Computed values

Q: What does DFT-r2SCAN give for PuKO2 (P63/mmc)?
A: The electron density-of-states effective mass is 11 m_e, the effective density of states for electrons at T = 300 K is 9.6e+20 cm^-3, the spacing of the two lowest conduction bands in the spin channel of the CBM is 0.00 eV, the energy of the opposite-spin conduction band minimum above the CBM is 0.46 eV, the effective mass (holes) is 1.5 m_e and the m*_DOS,h is 1.7 m_e.

Q: What does r2SCAN+U give for VTa2O6 (P42/mnm)?
A: The electron density-of-states effective mass is 3.9 m_e, the effective density of states for electrons at T = 300 K is 2e+20 cm^-3, the spacing of the two lowest conduction bands in the spin channel of the CBM is 0.04 eV, the effective mass (holes) is 6.3 m_e, the m*_DOS,h is 7.8 m_e and the hole effective density of states (Nv) at 300 K is 5.5e+20 cm^-3.

Task: estimate the r2SCAN+rVV10 result for K5NaCl6 (C2/m).
Answer: electron density-of-states effective mass 0.44 m_e, effective density of states for electrons at T = 300 K 7.4e+18 cm^-3, ΔE to next CB 1.94 eV, effective mass (holes) 3.8 m_e, m*_DOS,h 5.9 m_e and hole effective density of states (Nv) at 300 K 3.6e+20 cm^-3

Task: estimate the DFT-r2SCAN result for La3CF5 (C2/c).
Answer: electron density-of-states effective mass 4.2 m_e, effective density of states for electrons at T = 300 K 2.2e+20 cm^-3, ΔE to next CB 0.02 eV, effective mass (holes) 9.6 m_e, m*_DOS,h 6.7 m_e and hole effective density of states (Nv) at 300 K 4.3e+20 cm^-3

Task: estimate the DFT-r2SCAN result for Sc3NpB4O12 (C2).
Answer: electron density-of-states effective mass 20 m_e, effective density of states for electrons at T = 300 K 2.2e+21 cm^-3, spacing of the two lowest conduction bands in the spin channel of the CBM 0.00 eV, energy of the opposite-spin conduction band minimum above the CBM 0.48 eV, effective mass (holes) 37 m_e and m*_DOS,h 19 m_e

Task: estimate the r2SCAN+rVV10 result for C8H8N2O4S2 (P-1).
Answer: electron density-of-states effective mass 7.6 m_e, effective density of states for electrons at T = 300 K 5.2e+20 cm^-3, ΔE to next CB 0.06 eV, effective mass (holes) 11 m_e, m*_DOS,h 10 m_e and hole effective density of states (Nv) at 300 K 8.5e+20 cm^-3

Task: estimate the DFT-r2SCAN result for Li3Mg2SbO6 (C2/m).
Answer: electron density-of-states effective mass 0.55 m_e, effective density of states for electrons at T = 300 K 1e+19 cm^-3, ΔE to next CB 3.18 eV, effective mass (holes) 2.7 m_e, m*_DOS,h 11 m_e and hole effective density of states (Nv) at 300 K 9e+20 cm^-3

Task: estimate the DFT-r2SCAN result for ZnGeTeO6 (P-31c).
Answer: electron density-of-states effective mass 0.29 m_e, effective density of states for electrons at T = 300 K 3.9e+18 cm^-3, ΔE to next CB 1.63 eV, effective mass (holes) 4.1 m_e, m*_DOS,h 13 m_e and hole effective density of states (Nv) at 300 K 1.2e+21 cm^-3